the reaction CHNH2* → CNH2* + H* on Ru(10-15) by RPBE//rev-vdW-DF2 => intrinsic activation energy of the surface step, from the adsorbed reactant 0.49 eV
the reaction CC(O)CHCO* → CHC(C)O* + CO* on Mo(111) by r2SCAN+rVV10//rev-vdW-DF2 (remark: the same calculation in rev-vdW-DF2 missed its lab check) => intrinsic activation energy of the surface step, from the adsorbed reactant 0.75 eV